DFT results

hybrid DFT (HSE06) run on BeZnSe2 (Cm), (11-3) slab, top layer Se, then ZnBeSe, from the bulk band edges finished: ionization potential = 6.34 eV
r2SCAN+U run on La2NiO4 (Cmce), (110) surface, ending in half a plane of Ni over La, from the bulk band edges finished: ionization potential = 3.20 eV
hybrid DFT (HSE06) run on KAuF6 (R-3m), (01-12) surface, ending in F over 2 F, from the bulk band edges finished: ionization potential = 10.69 eV
r2SCAN+rVV10 run on Bi4Al2Sr3 (C2/c), (100) slab, top layer Al, then Bi, from the bulk band edges finished: ionization potential = 3.90 eV
r2SCAN+rVV10 run on YAgTeS (R-3m), (10-14) surface, ending in S over Ag, from the bulk band edges finished: ionization potential = 5.25 eV
r2SCAN+U run on 4H-MnSrO3, (10-12) slab, top layer half a layer of O, then Mn, from the bulk band edges finished: ionization potential = 6.20 eV
DFT (r2SCAN) run on SnZnMgF6 (P312), (10-10) slab, top layer half a layer of SnF2, then Mg, from the bulk band edges finished: ionization potential = 6.30 eV
r2SCAN+rVV10 run on DyLiRb2Br6 (Fm-3m), (100) slab, top layer half a layer of Rb2Br2, then LiDyBr4, from the bulk band edges (remark: 4f levels left out) finished: ionization potential = 6.19 eV
r2SCAN+rVV10 run on C10H14N2O8P2Zn2 (P2_1/c), (10-1) slab, top layer half a layer of H, then HO (out of HO2), HP, CH, CO2, H, ZnN, C, C, C, C, C, C, ZnN, H, CO2, CH, H, HP, HO2 and 2 H, from the bulk band edges finished: ionization potential = 6.68 eV
hybrid DFT (HSE06) run on CaK3HP2O8 (C2/m), (001) slab, top layer half a layer of KH, then O, from the bulk band edges finished: ionization potential = 6.34 eV
hybrid DFT (HSE06) run on chalcopyrite MgGeAs2, (001) slab, top layer half a layer of As, then MgGe, from the bulk band edges finished: ionization potential = 5.48 eV
DFT (r2SCAN) run on MoIn6O12 (R-3), (0001) slab, top layer 3 O, then 3 O and 3 In, from the bulk band edges finished: ionization potential = 7.26 eV
hybrid DFT (HSE06) run on tetragonal HfO2, (101) slab, top layer O, then O and 2 Hf, from the bulk band edges finished: ionization potential = 8.23 eV
hybrid DFT (HSE06) run on Ba2Cu2CoO2S2 (I4/mmm), (101) surface, ending in half a plane of Ba over O, from the bulk band edges finished: ionization potential = 2.58 eV
DFT (r2SCAN) run on AgInO5S (C2/c), (110) slab, top layer O, then AgOS, from the bulk band edges finished: ionization potential = 7.24 eV
hybrid DFT (HSE06) run on Sn2Pt2VSc (Pmn2_1), (011) slab, top layer Sc, then Pt, from the bulk band edges finished: ionization potential = 3.43 eV
DFT (r2SCAN) run on Ca2P2Se6 (P2_1/c), (100) slab, top layer Se, then Se and Ca, from the bulk band edges finished: ionization potential = 5.92 eV
DFT (r2SCAN) run on SrRh2O4 (Pmmn), (001) surface, ending in half a plane of Rh over Sr, from the bulk band edges finished: ionization potential = 4.18 eV
hybrid DFT (HSE06) run on K2Sn(NH2)6 (R-3), (10-11) surface, ending in H over NH2, from the bulk band edges finished: ionization potential = 5.23 eV
hybrid DFT (HSE06) run on Ca2MnAl2Si3O12(OH) (P21/m), (001) surface, ending in H (out of O2H) over O, O (out of CaO) and 2 Al, from the bulk band edges finished: ionization potential = 7.09 eV
r2SCAN+rVV10 run on chalcopyrite SnCdP2 (I-42d), (101) slab, top layer half a layer of P, then Cd, P and Sn, from the bulk band edges finished: ionization potential = 4.90 eV
DFT (r2SCAN) run on Ta3GdO9 (P2_1/m), (10-1) slab, top layer 2 O, then Gd and O, from the bulk band edges finished: ionization potential = 6.30 eV
hybrid DFT (HSE06) run on chalcopyrite MgSiP2, (110) slab, top layer P, then MgSi, from the bulk band edges finished: ionization potential = 5.90 eV
r2SCAN+U run on VCrCa2O7 (Cm), (31-1) slab, top layer half a layer of O, then O, O, half a layer of O and CaCr, from the bulk band edges finished: ionization potential = 5.37 eV
hybrid DFT (HSE06) run on SrN2O6 (Pa-3), (111) slab, top layer 3 O, then 3 O and 3 N, from the bulk band edges finished: ionization potential = 9.81 eV
DFT (r2SCAN) run on TiNa2GeO5 (P4/nmm), (001) slab, top layer half a layer of Na, then O, from the bulk band edges finished: ionization potential = 3.61 eV
DFT (r2SCAN) run on Nb2Bi4O11 (P-1), (010) slab, top layer BiO, then O, from the bulk band edges finished: ionization potential = 5.72 eV
hybrid DFT (HSE06) run on cubic K3Sb, (100) slab, top layer half a layer of K, then KSb, from the bulk band edges finished: ionization potential = 2.08 eV [experiment: K3Sb (phase not stated): ionisation energy 2.6 eV (film, photoelectric threshold energy, photoemission threshold)]
DFT (r2SCAN) run on NaCu2(SeO4)2(OH)2 (C2/m), (20-1) surface, ending in O over O, Se and H, from the bulk band edges finished: ionization potential = 8.49 eV
hybrid DFT (HSE06) run on BaMnP2O7 (P21/c), (001) surface, ending in O over Ba, from the bulk band edges finished: ionization potential = 6.34 eV
hybrid DFT (HSE06) run on CuSbS3 (R-3), (11-20) slab, top layer S, then 2 S and Cu2Sb2, from the bulk band edges finished: ionization potential = 6.44 eV
DFT (r2SCAN) run on BaZn2F6 (P-31m), (10-11) surface, ending in F over F and Zn, from the bulk band edges finished: ionization potential = 7.90 eV